compound & space group & theory & result \\
\hline
MgGa$_2$SiN$_4$ & No. 121 & r²SCAN & position of the hole polaron level relative to the valence band edge 0.70 eV; self-trapped hole (STH) binding energy 0.11 eV \\
Na$_2$Ba$_2$(O$_2$)$_3$ & No. 14 & r²SCAN & position of the hole polaron level relative to the valence band edge 2.60 eV; self-trapped hole (STH) binding energy 1.15 eV \\
Cs$_2$CuAlCl$_5$F & No. 2 & r²SCAN & position of the hole polaron level relative to the valence band edge 2.23 eV; self-trapped hole (STH) binding energy 1.25 eV \\
CaIn$_2$O$_4$ (calcium indium oxide) & No. 227 & r²SCAN & position of the hole polaron level relative to the valence band edge 1.17 eV; self-trapped hole (STH) binding energy 0.28 eV \\
KTiO$_2$(OH)·H$_2$O & No. 1 & r²SCAN & position of the hole polaron level relative to the valence band edge 2.37 eV; self-trapped hole (STH) binding energy 1.06 eV; energy level above the VBM of a hole self-trapped on O 2.37 eV \\
Ba$_2$Mo$_2$O$_4$(OH)F$_7$ & No. 1 & r²SCAN & position of the hole polaron level relative to the valence band edge 3.45 eV; self-trapped hole (STH) binding energy 1.39 eV \\
Mg4HfSn4GeF30 & P1 & r²SCAN & position of the hole polaron level relative to the valence band edge 3.22 eV; self-trapped hole (STH) binding energy 1.68 eV \\
M-LiTa$_3$O$_8$ & - & r²SCAN & position of the hole polaron level relative to the valence band edge 2.17 eV; self-trapped hole (STH) binding energy 0.77 eV \\
SrAuO2 & C2/m & r²SCAN & position of the hole polaron level relative to the valence band edge 0.48 eV; self-trapped hole (STH) binding energy 0.08 eV \\
NaAgGeF6 & P321 & r²SCAN & position of the hole polaron level relative to the valence band edge 3.36 eV; self-trapped hole (STH) binding energy 1.65 eV \\
Na$_6$LiAl$_3$Ge$_2$O$_{12}$ & No. 7 & r²SCAN & position of the hole polaron level relative to the valence band edge 2.28 eV; self-trapped hole (STH) binding energy 1.11 eV \\
C$_4$H$_4$O$_4$N$_4$ & No. 33 & r2SCAN+rVV10 & position of the hole polaron level relative to the valence band edge 0.65 eV; self-trapped hole (STH) binding energy 0.25 eV \\